Calculations on antisite mixing between the sublattices of titanium disilicide in Fddd (long-range order parameter S = 0.74, with 1 fully ordered and 0 fully disordered) with PBEsol yield a typical Ti–Ti nearest-neighbor distance of 2.90 Å, a typical nearest-neighbor distance from Ti to Si of 2.53 Å and a typical Si–Si nearest-neighbor distance of 2.49 Å.
With PBEsol, we obtain for randomly placed Al vacancies in Al2Ti in Cmmm (6.2 per 100 lattice sites, or 9% of the Al sites) a typical Ti–Ti nearest-neighbor distance of 2.92 Å, a typical nearest-neighbor distance from Ti to Al of 2.71 Å and a typical Al–Al nearest-neighbor distance of 2.72 Å.